1. WMoS2Se2 (P2/m): r2SCAN+D3(BJ) mean electron mass 0.66 electron masses
2. monoclinic Pb6S2Te3Se (Cm): HISS (remark: doubtful) mean electron mass 0.18 electron masses
3. rhombohedral CsRb2Ag3As2 (R-3m): GGA-PBEsol mean electron mass 0.28 electron masses
4. monoclinic BeTlCl3 (C2/m): r2SCAN+rVV10 mean electron mass 0.52 electron masses